Simulation summary

formula  symmetry  case  method  remark  result
interstitially incorporated B in amorphous Ta50C25N25  -  initially placed in the largest voids and relaxed, averaged over sites  r²SCAN  a learned potential made the glass  B Bader charge at the local minimum 0.04 e; atoms-in-molecules (AIM) volume of B at its stable site 8.7 Å³; magnetic moment of B at rest (not at a saddle point) 0 μ_B; distance from B to its nearest neighbor at rest 1.56 Å
Si3N4/Si(001)  -  N atom (bonded to 1 H at 1.02 Å and 2 Si at 1.72 to 1.74 Å; bonded to the added H; 0.1 Å into the amorphous Si3N4 from the interface) at interstitial H (charge +1; 0.9 Å into the amorphous Si3N4 from the interface) in a stack  HSE06 ΔSCF  atoms' shifts narrowly missed their lab check; one small model of the interface; a bond of the stack has broken  nitrogen 1s binding energy minus its average over the interior of the amorphous Si3N4 lacking the defect 0.21 eV
clean AlN (10-10)  -  neutral Y atom on Al's site, 1.23 nm² supercell  HSE06-D3(BJ)//r²SCAN+rVV10  r2SCAN+rVV10 missed its lab check; includes a rearrangement of the surface  6th-to-3rd-layer segregation energy, negative when segregation is favoured -0.36 eV
HfC  Fm-3m  Si migration by the vacancy mechanism, on Hf's site, paired with a vacancy of Hf  RPBE on r²SCAN geometries  the same calculation in r2SCAN missed its lab check; a lower path may be missing  diffusion activation energy at constant vacancy concentration 2.15 eV
monoclinic HfO2  No. 14  pair made of a Sc dopant on a Hf site and a Si dopant on a Hf site, charge -2, spin 1/2, about C1 symmetry, nucleus: Sc with 7 O at 2.05 to 2.31 Å, part of the defect, 2.88 Å from the atom with the most spin  DD-PBE0 on HSE06 geometries  -  net unpaired spin inside the atomic Voronoi polyhedron 0.002 electrons
silylated a-SiO2 (OSiMe3: 2.1 nm⁻², OH: 2.1 nm⁻²)  -  etch step (*O)3Si(OH) + HF(g) + HF(g) → (*O)3SiF + HF(g) + H2O(g) (HF replacing OH, with a second HF as the proton's relay), at the Si atom initially coordinated to four O atoms at 1.60, 1.61, 1.62 and 1.65 Å, breaking the 1.62 Å bond, 1.45 nm² supercell  r²SCAN+rVV10  one patch of a glass that a learned potential made; one site of one small amorphous model  length of the newly formed Si–F bond in the product 1.58 Å
amorphous indium zinc oxide with an atomic In:Zn ratio of 2:1  -  Zn atom (bonded to 4 O; to 5 O without the defect; 2.45 Å from the defect) at interstitial H (charge -1; as H on metal; nearest metals Zn at 1.7 Å, In at 2.0 Å, Zn at 2.5 Å, In at 3.1 Å and In at 3.3 Å)  r²SCAN  not checked against measurements; a learned potential made the glass; usually not the lowest form at this charge; includes a lasting rearrangement of the glass; without the cell's charged background, about 0.2 eV higher per unit of positive charge; with the core hole its sign may differ  Zn 1s BE shift (initial state only) vs. mean Zn BE of the defect-free film -0.09 eV; Zn 1s BE shift (initial state only, same atom, defective minus pristine) 0.17 eV
reaction Si2H6* → SiH3SiH2* + H* on Co/Si-terminated CoSi(100) precovered with 1.9 (EtCp) per nm²  -  supercell area of 1.56 nm²  harmonic transition-state theory on rev-vdW-DF2  this method missed its lab check on clean surfaces' barriers; it may split as it lands  lg(k_fwd/s⁻¹) at 200 °C 11.0; lg(k_fwd/s⁻¹) at 300 °C 11.4; lg(k_fwd/s⁻¹) at 400 °C 11.7
adsorbate-free Pd(111) surface  -  ordered monolayer of the carboxylic acid C7H6O2 (R-COOH → RCOO* + ½ H2, R = phenyl)  BEEF-vdW on rev-vdW-DF2 geometries  this kind of calculation missed its lab check; r2SCAN+rVV10's magnetism here may be an artefact; at one density or more, without spin, though the layer may be magnetic  packing density with the lowest energy per molecule among 3.81, 4.36 and 5.09 3.81 molecules/nm²
BN  F-43m  C on N's site, net spin 0 μB at charge +1 and 1 μB at charge 0  r²SCAN + one-dimensional multiphonon theory with HSE06 coupling  one charge would lose its carrier to a band; such values missed their lab check badly, and real capture can be far faster  σ_p (direct multiphonon, 300 K, q = 0) 8e-17 cm²
wurtzite GaN  P63mc  Cd on Ga's site next to Zn on Ga's site, charge 0, spin 1, about C1 symmetry, nucleus: Ga with 4 N at 1.94 to 1.95 Å, 4.77 Å from the atom with the most spin  HSE06  the isotropic part lacks core polarization  ⁶⁹Ga A-tensor eigenvalue of least magnitude -38.7 MHz; middle principal value of A(⁶⁹Ga) by magnitude -40.3 MHz; largest-magnitude principal value of the ⁶⁹Ga hyperfine tensor -40.5 MHz
OH on Se's site in free-standing monolayer SnSe (puckered)  -  -  HSE06  the defect holds the carrier little better than the perfect sheet does; an unsure charge correction; such values missed their lab check  trap level E_t − E_v (−/2−) 2.01 eV; trap depth E_c − E_t (−/2−) -0.41 eV; ε(-1/-2) − E_vac -2.77 eV
GaP  F-43m  C on P's site at the antiphase boundary on (110), after sliding sideways from the ideal structure, charge -1  PBEsol on rescaled r²SCAN geometries (VASP)  not checked against measurements; the reference site may not be converged  segregation energy at the site closest to the fault plane (negative = bound) -0.090 eV; segregation energy on the site near the fault that is lowest in r2SCAN but not in this method, negative if bound -0.077 eV
Hf at the Rh Σ3 (112)[1-10] symmetric tilt GB (fcc)  -  areal solute density 1/0.71 nm⁻²  RPBE  the same calculation in r2SCAN missed its lab check  energy change on moving the solute from a substitutional site in bulk Rh to the most stable segregation site -0.23 eV
RuO2  No. 136  F at a vacancy trap on the O sublattice  PBEsol on rescaled r²SCAN geometries  not checked against measurements; run without spin, though r2SCAN would give the crystal moments  log₁₀ c_v for 50% F trapping at 100 °C (c_v in vacancies per host atom) -79.8; log₁₀ c_v for 50% F trapping at 400 °C (c_v in vacancies per host atom) -44.0; log₁₀ c_v for 50% F trapping at 800 °C (c_v in vacancies per host atom) -27.4
chlorinated α-Al2O3(0001) slab with a terminal Cl density of 5.1 nm⁻² and a bridging OH density of 5.1 nm⁻²  -  N atom (in C4H13N2Si; bonded to 2 C and Si) of the adsorbed product of the step O-H* + SiH(NMe2)3 → O-SiH(NMe2)2* + HNMe2, at a coverage of 0.73/nm²  r²SCAN+rVV10  the product may have lower forms  d_min(N–C) 1.45 Å; longest N-C bond distance 1.46 Å; N–Si bond length 1.68 Å; vertical distance above the highest heavy atom of the adsorbate-free surface 0.8 Å
tetragonal rutile SnO2  -  Re dopant on a Sn site, charge +2, spin 1/2, about D2h symmetry, nucleus: Re with 6 O at 1.89 to 1.94 Å, part of the defect and with the most spin  PBEsol on HSE06 geometries  transition-metal guests' couplings missed their lab check; the orbital term is left out, and may be large  anisotropic ¹⁸⁷Re hyperfine constant b (A∥ = a + 2b) -213 MHz
Si–N bond cleavage in the silicon nitride cluster model Si(NH2)2(OH)-N(SiH3)2 by F⁻ with NH4⁺ in aqueous solution  -  associative route in 1 M pre-associated etchant with 3 extra explicit solvent waters  ωB97M-V/SMD//B3LYP-D4  this method missed its lab check  ΔE_el(separated reactants → reactant complex) -51.1 kJ/mol; electronic energy of the first transition state (Si-F bond formation) relative to the separated reactants -23.6 kJ/mol; electronic energy of intermediate 1 (adduct) referenced to the infinitely separated reactants -73.0 kJ/mol; electronic energy change from the isolated reactants to transition state 2 (hydrogen transfer) -17.6 kJ/mol; electronic energy of the addition intermediate Int2 relative to the separated-reactant asymptote -37.6 kJ/mol; ΔE(TS3) from separated reactants, Si–O formation with H transfer -24.4 kJ/mol
the gas-phase ligand exchange TiH3Br + SiH4 → TiH4 + SiH3Br  -  -  ωB97X-D3(BJ)  -  new Ti–H bond length in the first product 1.69 Å; MBO of the newly formed Ti–H bond in product 1 0.97; net atomic charge of Ti in the first product by Hirshfeld partitioning 0.57 e; length of the new silicon–bromine bond in the second reaction product 2.21 Å; Mayer's bond order for the new silicon-bromine bond in the second-listed product 1.13; Hirshfeld (stockholder) charge on the second product's Si atom 0.31 e
nitrogen on the oxygen site in an amorphous HfO2/amorphous SiO2 stack between TiN(001) electrodes with 1.7 excess oxygen atoms per nm²  -  9.2 Å from the electrode's outer plane at interface 2 (with the amorphous SiO2) and 1.6 Å from the boundary between the oxides, in the amorphous SiO2, at a site bonded to 2 Si, 8.6×10¹³ per cm²  r²SCAN  one site in one model; includes a wider rearrangement of the stack; a lone defect's would differ; not checked against measurements  E_f(E_F,electrode) relative to molecular N2 and molecular O2 2.16 eV
gaseous (CH2SiCl2)2  -  name: 1,1,3,3-tetrachloro-1,3-disilacyclobutane  G0W0@ωB97X-D3(BJ)//ωB97X-D3(BJ)  -  binding energy of occupied level 7, counted from the highest, with levels of like energy grouped 13.3 eV; binding energy of occupied level 8, counted from the highest, with levels of like energy grouped 13.7 eV; binding energy of occupied level 9, counted from the highest, with levels of like energy grouped 13.7 eV; binding energy of occupied level 10, counted from the highest, with levels of like energy grouped 14.3 eV; binding energy of occupied level 11, counted from the highest, with levels of like energy grouped 14.9 eV; binding energy of occupied level 12, counted from the highest, with levels of like energy grouped 15.3 eV
bare cobalt (0001) substrate  -  band of the Mo-Cl stretch of Cl bonded to Mo (one mode per cell) at the reacting site after the step MoO2Cl2 → MoOCl2* + O*, 0.8 nm² surface cell  rev-vdW-DF2  the product may have lower forms  average length of the stretching bonds 2.277 Å
the reaction Zr(N(CH3)2)3(Cp)* → Zr(CH3NCH2)(N(CH3)2)2(Cp)* + H* on Al-terminated D023-ZrAl3(110)  -  -  harmonic transition-state theory on r²SCAN+rVV10//rev-vdW-DF2  the same calculation in rev-vdW-DF2 missed its lab check on barriers  lg(k_fwd/s⁻¹) at 200 °C 4.9; lg(k_fwd/s⁻¹) at 300 °C 6.1; lg(k_fwd/s⁻¹) at 400 °C 6.9; log10 of the reverse rate constant in s⁻¹ at 300 °C, per site at unit coverages 0.9; log10 of the reactive sticking coefficient at 300 °C -0.3
orthorhombic Hf0.5Zr0.5O2 between TiN(111) electrodes with 5.6 more O per nm²  -  O atom (bonded to 1 Hf at 2.07 Å and 3 Ti at 2.09 to 2.34 Å; 2.9 Å from the defect's centre; 1.3 Å outside the electrode's outer plane that the polarization points towards) at Cl on N's site (0.9 Å into the electrode from the electrode's outer plane that the polarization points towards) in a stack  LAK ΔSCF on r²SCAN geometries  atoms' shifts narrowly missed their lab check; one small model of the interface; the oxide has a head-to-head domain wall; the oxide's binding energies are probably too high  O 1s BE (vs. E_F, calibrated to one measured line) 531.39 eV
beta-Ga2O3  -  pair made of a C dopant on an O site and a Zn dopant on a Ga site, charge +3, on the O site with 3 Ga at 1.84 to 1.94 Å and the Ga site with 4 O at 1.84 to 1.87 Å, atom: C with 3 O at 1.28 to 1.31 Å, part of the defect  HSE06 ΔSCF on r²SCAN geometries  such values missed their lab check  C 1s core-level binding energy shift relative to interstitial C in charge state +4 -0.82 eV
wurtzite AlN  -  pair made of a Hf dopant on an Al site and the N vacancy, charge -1, spin 1/2, about C1 symmetry, nucleus: Al with 4 N at 1.87 to 1.90 Å, 5.3 Å from the atom with the most spin  r²SCAN on HSE06 geometries  the isotropic part lacks core polarization  ²⁷Al Fermi contact coupling A_iso 30.9 MHz; b(²⁷Al) = (A_∥ − A_iso)/2 1.88 MHz
bilayer of GaSe-type Ga2SSe (S-Ga-Ga-Se from the bottom) on GaSe midway between AbbA BccB and AbbA CaaC stacking  -  stacking sequence read from the bottom up, capital letters denote anions, lattice-matched by strain  LDA  not checked against measurements  total energy minus that of the AbbA BccB stacking sequence 16.29 meV per unit cell; interlayer spacing d (between the facing atomic planes) 3.183 Å; electrostatic potential step Δφ across the slab (vacuum above minus below) 208.4 mV
ζ-Nb2O5  -  W interstitial  r²SCAN with HSE06 band edges  a lower state may be missing; spin-orbit coupling matters here, and is left out; less sure for a partly filled d or f shell; an unsure finite-size correction; the host's gap is unsure; the guest may have taken a host atom's site  trap level E_t − E_v (6+/4+) 2.72 eV; trap depth E_c − E_t (6+/4+) 1.34 eV
diamond (C)  -  pair made of a C interstitial and the H interstitial, total magnetic moment 1 μB for q = 0 and 0 μB for q = -1  r²SCAN  such barriers missed their lab check, and real ones can be far lower  classical activation energy for electron capture at charge 0, from the CC diagram 2.01 eV; Marcus barrier height for electron trapping at the defect with charge 0 1.51 eV
SiF4* → SiF3* + F* on Si-terminated PtSi(011) (b < a < c) with 10.1 Si nm⁻² preadsorbed  -  supercell area of 1.58 nm²  harmonic transition-state theory on rev-vdW-DF2  this method missed its lab check on clean surfaces' barriers  lg(k_fwd/s⁻¹) at 200 °C 3.4; lg(k_fwd/s⁻¹) at 300 °C 4.8; lg(k_fwd/s⁻¹) at 400 °C 5.8; log10 of the reverse rate constant in s⁻¹ at 300 °C, per site at unit coverages -1.0; log10 of the reactive sticking coefficient at 300 °C -8.2
amorphous In-Ga-Zn oxide (In:Ga:Zn = 3:1:1)  -  In atom (bonded to 6 O at 2.10 to 2.33 Å), defect-free, quenched sample 8  r²SCAN with semicore states  such values missed their lab check, which had only other elements; a learned potential made the glass; the sign means little, as η is near 1  nuclear quadrupole interaction constant C_Q(¹¹⁵In) 254 MHz
transition state of the gas-phase protolysis TaCp(CO)4 + HCOOH → Ta(HCOO)(CO)4 + CpH  -  reaction path with spin multiplicity 1  ωB97X-D3(BJ)  -  imaginary frequency ν‡ (absolute value) 1410 cm⁻¹; Hirshfeld charge of the first reactant fragment 0.07 e